Simulation summary

DFT-r2SCAN predicts that SrPdZn2 (R-3m) has a states at the Fermi level of 0.45 per eV per atom.
DFT-r2SCAN predicts that CaCu2F11 (I4/mcm) has a nearest neighbours (Cu–F) of 1.75 Å, a nearest neighbours (F–F) of 1.80 Å and a nearest neighbours (Ca–F) of 2.34 Å.
DFT-r2SCAN predicts that ScRuSb2 (P4/nmm) has a mean Bader charge (Sc) of 1.58 e, a mean Bader charge (Ru) of -0.79 e and a mean Bader charge (Sb) of -0.40 e.
r²SCAN+rVV10 gives Tl2AcNpSe4 (P2/m) a hole mass (along b) of 0.28 m_e and a hole mass (along [101]) of 3.5 m_e.